Q: What does DFT-r2SCAN give for the (110) facet of Ti₂C (dititanium carbide) [P4₂/mnm]?
A: The specific surface energy is 2.6 J m-2.

Q: What does r2SCAN+rVV10 give for the (011) facet of CsBr₂Cl₅ [P-1]?
A: The specific surface energy is 0.2 J m-2.

Task: estimate the DFT-r2SCAN result for the (130) surface of Cu7Be6 [P4/m].
Answer: specific surface energy 2.0 J m-2

Task: estimate the DFT-r2SCAN result for the (210) facet of Mg₆SiO₈ [Fm-3m].
Answer: specific surface energy 1.7 J m-2

Task: estimate the r2SCAN+rVV10 result for the (116) facet of chalcopyrite magnesium silicon diphosphide.
Answer: specific surface energy 1.2 J m-2

Task: estimate the r2SCAN+rVV10 result for the (10-1) facet of Rb₃Ge₂Br₇ [P2₁/c].
Answer: specific surface energy 0.2 J m-2

Task: estimate the DFT-r2SCAN result for the (100) surface of CoMn3N4 [Pm-3m].
Answer: specific surface energy 0.9 J m-2

Task: estimate the r2SCAN+rVV10 result for the (11-20) facet of ZrTaAsS [P3m1].
Answer: specific surface energy 2.2 J m-2